SCAN+rVV10 run on Ca₂Sr₂BaO₅ (space group C2/m) (remark: doubtful: it includes the strain energy of another functional's geometry) finished: alloy formation enthalpy from the C2/m parent compounds BaSr₄O₅ and BaCa₄O₅ = 14.96 meV atom⁻¹